| compound | symmetry | theory | remark | result | lab value |
|---|---|---|---|---|---|
| Ag1 Mg1 P1 S4 | Pna21, orthorhombic | DFT-HSE06 | - | calculated smallest direct band-gap energy Eg,dir 3.41 eV | - |
| K2 P2 Si1 | Ibam, orthorhombic | DFT-HSE06 | - | calculated smallest direct band-gap energy Eg,dir 2.56 eV; density 2.05 g/cc; energy relative to the most stable decomposition products -113 meV/atom | - |
| Ga3 Te6 Y1 | P-31c, trigonal | r2SCAN+rVV10 | - | calculated smallest direct band-gap energy Eg,dir 1.02 eV | - |
| Hg1 Sr1 Te2 | Pnnm, orthorhombic | DFT-HSE06 | - | calculated smallest direct band-gap energy Eg,dir 2.62 eV; calculated band gap with SOC 2.25 eV | - |
| Al1 O6 Sc3 | R-3, rhombohedral | DFT-HSE06 | - | calculated smallest direct band-gap energy Eg,dir 6.35 eV; density 3.91 g/cc; energy relative to the most stable decomposition products -1 meV/atom | - |
| Mg1 O2 Rb2 | P42/mbc, tetragonal | DFT-HSE06 | - | calculated smallest direct band-gap energy Eg,dir 2.61 eV; calculated band gap with SOC 2.61 eV; density 2.82 g/cc; energy relative to the most stable decomposition products 100 meV/atom | - |
| Mg27 S4 Se7 Te16 | F-43m, cubic | DFT-HSE06 | - | calculated smallest direct band-gap energy Eg,dir 2.83 eV | - |
| Ru4 S7 Se1 | R3, rhombohedral | DFT-HSE06 | - | calculated smallest direct band-gap energy Eg,dir 1.90 eV; calculated band gap with SOC 1.59 eV | - |
| In2 S3 | Cmc21, orthorhombic | DFT-HSE06 | - | calculated smallest direct band-gap energy Eg,dir 2.33 eV | In2 S3 (β, I41/amd): smallest direct gap 2.03 eV (300 K, optical) |
| Os4 S7 Se1 | R3, rhombohedral | DFT-HSE06 | - | calculated smallest direct band-gap energy Eg,dir 0.94 eV; calculated band gap with SOC 0.54 eV | - |
| Y2OS2 | Pnma | DFT-HSE06 | - | calculated smallest direct band-gap energy Eg,dir 2.44 eV; calculated band gap with SOC 2.40 eV | - |
| LuRhO3 | R3c | DFT-HSE06 | - | calculated smallest direct band-gap energy Eg,dir 2.89 eV | LuRhO3 (perovskite, Pnma): band gap 2.2 eV (approximate) |
| Bi6SeO12 | R-3 | DFT-HSE06 | - | calculated smallest direct band-gap energy Eg,dir 3.25 eV; calculated band gap with SOC 2.87 eV | - |
| hexagonal La2O3 | P-3m1, trigonal | PBE0 | - | calculated smallest direct band-gap energy Eg,dir 6.15 eV; calculated band gap with SOC 6.01 eV; density 6.62 g/cc | band gap 5.7 eV, density 6.51 g/cm³ (approximate); La2O3 (C-form, Ia-3): optical gap 5.6 eV (film, onset of strong absorption, UV absorption edge) |
| double perovskite Sr2NdSbO6 | - | DFT-HSE06 | 4f levels left out | calculated smallest direct band-gap energy Eg,dir 5.71 eV; calculated band gap with SOC 5.53 eV | - |
| Cs1 S2 Ti1 | Immm, orthorhombic | DFT-r2SCAN | - | calculated smallest direct band-gap energy Eg,dir 1.03 eV | - |